Calculated properties

| formula | space group | case | method | remark | result |
|---|---|---|---|---|---|
| sodalite-type Mg4P6N12S | - | point defect F_S | r²SCAN with HSE06 band edges | - | (1+/0) thermodynamic transition level above the valence band edge 3.66 eV; (1+/0) thermodynamic transition level below the conduction band edge 2.69 eV; (0/1−) thermodynamic transition level above the valence band edge 4.29 eV; (0/1−) thermodynamic transition level below the conduction band edge 2.07 eV; (1−/2−) thermodynamic transition level above the valence band edge 6.17 eV; (1−/2−) thermodynamic transition level below the conduction band edge 0.19 eV |
| α-Al2O3 | R-3c | Ti on Al's site next to interstitial H | r2SCAN | - | pairing energy for Ti_Al (q = +1) + H_i (q = +1) ⇌ (Ti_Al-H_i) (q = +2) (positive if bound) -0.40 eV; pairing energy for Ti_Al (q = 0) + H_i (q = +1) ⇌ (Ti_Al-H_i) (q = +1) (positive if bound) 0.13 eV; pairing energy for Ti_Al (q = 0) + H_i (q = 0) ⇌ (Ti_Al-H_i) (q = 0) (positive if bound) 2.25 eV; pairing energy for Ti_Al (q = 0) + H_i (q = -1) ⇌ (Ti_Al-H_i) (q = -1) (positive if bound) 1.45 eV; pairing energy for Ti_Al (q = -1) + H_i (q = -1) ⇌ (Ti_Al-H_i) (q = -2) (positive if bound) 0.53 eV |
| palmierite-type Ba3V2O8 | - | point defect N_O, Wyckoff 6c, x = 0, y = 0, z = 0.33, in the chemical potential limit that most favors the defect | r²SCAN with HSE06 band edges | further charges may be stable | defect formation energy at the valence band maximum (q = +3) -3.40 eV; defect formation energy at the valence band maximum (q = +2) -1.81 eV; defect formation energy at the valence band maximum (q = +1) -0.02 eV; defect formation energy at the valence band maximum (q = 0) 2.29 eV; defect formation energy at the valence band maximum (q = -1) 4.63 eV |
| alpha-Si3N4 | - | point defect Ba_Si, multiplicity 6, Wyckoff letter c, fractional position 0.08, 0.51, 0 | DD-RSH-CAM | - | (0/1−) thermodynamic transition level above the valence band edge 3.48 eV; (0/1−) thermodynamic transition level below the conduction band edge 3.82 eV; (1−/2−) thermodynamic transition level above the valence band edge 3.70 eV; (1−/2−) thermodynamic transition level below the conduction band edge 3.60 eV |
| Rb3Ac2BiS6 | C2/m | Pb on Bi's site, in the growth that favours it most | r²SCAN+rVV10 with HSE06 band edges | - | E_form (EF at midgap) -0.40 eV |
| Sr3Sc2O6 | I4/mmm | point defect Mg_Sc | r²SCAN with HSE06 band edges | - | (0/1−) thermodynamic transition level above the valence band edge 0.70 eV; (0/1−) thermodynamic transition level below the conduction band edge 3.34 eV |
| ordered Sr0.75Ca0.25O | Cmmm | point defect Va_O, Wyckoff 4i, at 0 0.26 0 in direct coordinates | DD-RSH-CAM | further charges may be stable | (2+/1+) thermodynamic transition level above the valence band edge 3.30 eV; (2+/1+) thermodynamic transition level below the conduction band edge 3.13 eV; (1+/0) thermodynamic transition level above the valence band edge 4.95 eV; (1+/0) thermodynamic transition level below the conduction band edge 1.48 eV |
| TbRh2B2C | I4/mmm | (101) surface, ending in Rh over B | r2SCAN | - | WF 4.43 eV |
| Nb3Te0.5Bi0.5 | Pm-3n | random substitutional alloy | r2SCAN | - | enthalpy of formation -0.14 eV per atom |
| BiO(IO3) | Pca2_1 | point defect Va_Bi | r²SCAN+rVV10 with HSE06 band edges | - | N_unpaired (q = +2) 1; N_unpaired (q = +1) 2; N_unpaired (q = -3) 0.00 |
| langasite-type La3Ga5SnO14 | - | point defect Al_Sn | r²SCAN with HSE06 band edges | By its imaginary polar vibration the perfect crystal would distort at 0 K, and these numbers are for the undistorted form | zero-phonon line for electron capture in charge state 0 3.69 eV; relaxation energy E_rel (electron capture, initial charge 0) 1.29 eV; average vibrational quantum for electron capture by a centre of charge 0 53 meV; Huang–Rhys factor (lower bound) for electron capture in the 0 charge state 24.4; classical energy barrier to non-radiative electron capture by the defect in charge state 0 1.12 eV; photoluminescence peak energy for radiative recombination of a conduction-band electron with the defect in charge state 0 2.40 eV |
| KAgSe | P4/nmm | (001) surface, ending in K over Se | r²SCAN+rVV10 | - | direction-averaged surface stress (tensile positive) 0.3 N/m |
| Bi6Sb2Te9 | R-3m | random alloy | r²SCAN+rVV10 | - | enthalpy of formation -0.21 eV per atom |
| BaSiN2 | Cmce | point defect H_i, growth conditions giving the lowest defect formation energy | r²SCAN with HSE06 band edges | - | E_form (EF at midgap) 1.57 eV |
| CaAs | P-62m | Si on As's site, site 2e at 0 0 0.29 | r²SCAN+rVV10 with HSE06 band edges | further charges may be stable | N_unpaired (q = +1) 2; N_unpaired (q = 0) 1 |
| ordered In0.875Al0.125As | F-43m | point defect C_As, 16e site at (0.88, 0.88, 0.88), most favorable growth conditions for the defect | r²SCAN+rVV10 with HSE06 band edges | - | defect formation energy at the valence band maximum (q = 0) 2.76 eV; defect formation energy at the valence band maximum (q = -1) 2.79 eV |